First-principles data

At the vdW-DF level, Ge5Si2C9 (space group Pm) (remark: doubtful: it includes the strain energy of another functional's geometry) shows a heat of formation of 0.84 eV/atom.

At the DFT-PBEsol level, AuPt4Cu4 (space group Imm2) shows a heat of formation of -0.07 eV/atom.

At the DFT-PBEsol level, Sn2Si2CGe3 (space group Cmm2) shows a heat of formation of 0.25 eV/atom.

According to DFT-PBEsol, AlSc7N8 (space group R-3m) has a heat of formation of -1.95 eV/atom.

According to DFT-PBEsol, Co4Pt (space group I4/m) has a heat of formation of -0.02 eV/atom.

According to PET-MAD-S 1.6 (machine-learned potential), Li2BaSiTe4 (space group I-42m) has a heat of formation of -1.08 eV/atom.

According to DFT-PBEsol, Bi2Sn8As3P (space group Pm) has a heat of formation of -0.03 eV/atom.

At the DFT-PBEsol level, Ni3Au2CuSn6 (space group P-3m1) shows a heat of formation of -0.25 eV/atom.

According to WC, Ba8SiGeBr8 (space group P-1) (remark: doubtful: it includes the strain energy of another functional's geometry) has a heat of formation of -1.85 eV/atom.

At the DFT (r2SCAN) level, Nb2LaO6 (space group C2/m) shows a heat of formation of -3.14 eV/atom.

At the DFT (LDA) level, SnGeIn4Te8 (space group P2/m) (remark: doubtful: it includes the strain energy of another functional's geometry) shows a heat of formation of -0.24 eV/atom.

According to PET-MAD-S 1.6+D3(BJ) (machine-learned potential), Al2B4N5P (space group R3) has a heat of formation of -0.89 eV/atom.

At the r²SCAN+SOC level, Ti3ZrHfN5 (space group R3m) shows a heat of formation of -1.90 eV/atom.

At the r²SCAN+rVV10 level, CsCaMnCl6 (space group C2) (remark: doubtful: it includes the strain energy of another functional's geometry) shows a heat of formation of -2.08 eV/atom.

According to TM, Ga3AlGe2O10 (space group Cm) (remark: doubtful: it includes the strain energy of another functional's geometry) has a heat of formation of -2.03 eV/atom.

At the PET-OMat-S (machine-learned potential) level, Al2Pt4YMg (space group R-3m) shows a heat of formation of -1.02 eV/atom.